Computed values

Cs3SO4H (space group P-43m, #215), fixed Cs3SO4F cell / HSE06 hybrid DFT / calculated bandgap 3.8 eV
NiAs-type MgTe (space group P63/mmc) / HSE06+D3 / calculated bandgap 1.5 eV; vs experimental value: MgTe (zincblende, F-43m): band gap = 3.4 eV (direct, low temperature)
TaTiW4 (space group C2/m, #12), -1.6% [010] uniaxial strain / PBEsol+DMFT / calculated bandgap 0.0 eV
ordered TiSnS2.5Se1.5 (space group P3m1, #156), fixed Hf2Sn2S5Se3 cell / PBE0-1/3 / calculated bandgap 2.3 eV
Mg7MnO8 (space group P4/mmm), +0.5% uniaxial strain along [110] / HSE06 hybrid DFT / calculated bandgap 2.3 eV
NbW8 (space group I4/mmm), +1.5% biaxial strain in the (001) plane / OFR2 / calculated bandgap 0.0 eV
RhSn2 (space group Cmce, #64), uniaxial [100] strain of +2%, laterally clamped / r2SCAN+SOC / calculated bandgap 0.0 eV; vs experimental value: unstrained RhSn2 (C16, I4/mcm): band gap = 0 eV (a metal, no gap)
Cu2SnTe3 (space group Cmc21, #36), +2% (001) biaxial strain / HSE06 hybrid DFT (remark: doubtful) / calculated bandgap 0.4 eV